{"formula": "Mo-substitutional Rh in freestanding ML 2H-MoSe2", "xc": "r2SCAN+rVV10 + spin-orbit coupling", "remark": "such values missed their lab check", "E(0/1-) - E_VBM [eV]": 1.27, "E_CBM - E(0/1-) [eV]": 0.19, "charge-state transition energy E(0/-1) on the absolute vacuum scale [eV]": -4.21, "E(1-/2-) - E_VBM [eV]": 1.99, "E_CBM - E(1-/2-) [eV]": -0.52, "charge-state transition energy E(-1/-2) on the absolute vacuum scale [eV]": -3.50}
{"formula": "the reaction Ru(acac)3* → Ru(CH3C(O)CHC(CH2)O)(acac)2* + H* on Ru(10-11)", "case": "acac: acetylacetonate", "xc": "harmonic transition-state theory on rev-vdW-DF2", "remark": "this method missed its lab check on barriers; the barrier may be far too high, as the path may not begin at the reactant's lowest pose", "log10 of the reactive sticking probability at 300 °C": 0.0}
{"formula": "MgCl2(10-14)", "case": "top Mg atom (originally bonded to 5 Cl) carrying 1 NMe2 (the surface has 1 Cl fewer), 1.56 nm² supercell", "xc": "r2SCAN+rVV10", "atomic charge of Mg from Bader analysis [e]": 1.73, "total Bader charge of the ligands [e]": -0.83, "outward displacement of the Mg atom [Å]": 0.14, "length of the shortest bond between Mg and a surface atom [Å]": 2.43, "remaining surface coordination of the Mg atom, ligands excluded": 4}
{"formula": "wurtzite AlN with Sr on 12.5% of the cation sites and Sn on 12.5% of the cation sites", "case": "stress-free, one quasi-random Al36Sr6Sn6N48 cell, single domain", "xc": "r2SCAN+rVV10", "clamped-ion piezoelectric constant e33 [C/m²]": -0.46, "e33, ionic part [C/m²]": 1.57, "clamped-ion C33 [GPa]": 398}
{"formula": "gas-phase dissociation MoCl2(OMe) → MoCl2 + OCH3", "xc": "PBE0-D3(BJ)//ωB97X-D3(BJ)", "remark": "not checked against measurements", "D_0 [eV]": 3.72}
{"formula": "SiO2(101) (α-cristobalite, 4.9 single silanols/nm²)", "case": "band of the Mo-N stretch of N bonded to two C and Mo (mixed with the rock of CH3 bonded to C; skeletal bend at Mo bonded to three N and O; one mode per cell) at the reacting site after the step O-H* + Mo(NtBu)2(NMe2)2 → O-Mo(NtBu)2(NMe2)* + HNMe2, 1.6 nm² surface cell", "xc": "r2SCAN+rVV10", "remark": "such values missed their lab check in r2SCAN+rVV10; the product may have lower forms", "harmonic frequency ω [1/cm]": 591, "harmonic wavenumber after deuteration (H → D) [1/cm]": 534}
{"formula": "atomic F on the Al(111) surface", "case": "2.0 F atoms/nm², most stable site", "xc": "r2SCAN+rVV10 on rescaled rev-vdW-DF2 geometries", "remark": "the same calculation in rev-vdW-DF2 missed its lab check on pure metals; has an imaginary mode, so a lower structure may lie near", "adsorption energy (F taken from gaseous HF minus ½ H2, negative if exothermic) [eV]": -1.44}
{"formula": "amorphous Al2O3 with 7.2 OH/nm²", "case": "reaction O-H* + SiMe3Cl → O-SiMe3* + HCl (SiMe3Cl = chlorotrimethylsilane), A = 1.11 nm², P = 10 Pa", "xc": "transition-state theory on rev-vdW-DF2//r2SCAN+rVV10", "remark": "this method missed its lab check on sticking probabilities; a lower path may exist; one patch of a glass that a learned potential made; other bonds change too; the slab has a lower form", "log10 of the net rate per site in s⁻¹ at 150 °C, ignoring competing reactions": -0.9, "log10 of the net rate per site in s⁻¹ at 250 °C, ignoring competing reactions": -1.0, "log10 of the net rate per site in s⁻¹ at 350 °C, ignoring competing reactions": -1.1, "log10 of the net rate per site in s⁻¹ at 450 °C, ignoring competing reactions": -1.1}
{"formula": "orthorhombic CoHfP", "sg": "Pnma", "case": "r2SCAN-relaxed structure, b < a < c", "xc": "DFT (PBEsol)", "ballistic conductance per unit area across the (001) plane [×10¹⁵ S/m²]": 0.0506, "ballistic conductance per unit area across the (100) plane [×10¹⁵ S/m²]": 0.0426, "ballistic conductance per unit area across the (010) plane [×10¹⁵ S/m²]": 0.0645, "ballistic conductance per unit area across the (110) plane [×10¹⁵ S/m²]": 0.0604, "ballistic conductance per unit area across the (101) plane [×10¹⁵ S/m²]": 0.0496, "ballistic conductance per unit area across the (011) plane [×10¹⁵ S/m²]": 0.0625}
{"formula": "In-Ga-Zn oxide (amorphous, 2:1:1 metal atomic ratio)", "case": "O atom (of a hydroxyl; neighbours In at 2.17 Å (which has 6 O), In at 2.25 Å (6 O), In at 2.29 Å (6 O); H at 0.967 Å; 0.97 Å from the defect) at interstitial H (charge +1; as a hydroxyl; nearest metals In at 2.7 Å, In at 2.7 Å, In at 2.8 Å, In at 3.2 Å and Ga at 3.4 Å)", "xc": "r2SCAN with a full core hole", "remark": "such values missed their lab check; a learned potential made the glass", "ΔE_onset (O K-edge XAS, relative to the same atom without the defect) [eV]": 2.23, "change in oxygen K-edge X-ray absorption centroid energy from that of the same atom without the defect [eV]": 1.19}
{"formula": "polar orthorhombic (Pca21) Hf0.5Zr0.5O2 with Dy on 18.8% of the cation sites and compensating vacancies on 4.69% of the O sites", "case": "stress-free, one quasi-random Hf13Zr13Dy6O61 cell", "xc": "r2SCAN+rVV10", "remark": "the polar phase is strongly distorted; a more distorted form of the stress-free polar phase is lower", "effective coordination number (ECN) of O": 3.3, "mean O bond length [Å]": 2.151}
{"formula": "hydroxylated monoclinic HfO2(-111) with terminal and bridging OH coverages of 2.3 and 2.3 per nm², in which 3.1 OH per nm² have been replaced by F", "case": "reaction OH(surface) + 1/2 F2(g) → F(surface) + 1/2 O2(g) + 1/2 H2(g), 1.31 nm² supercell", "xc": "RPBE//r2SCAN+rVV10", "remark": "not checked against measurements", "integral reaction energy at this coverage, averaged from zero coverage [eV]": -0.89}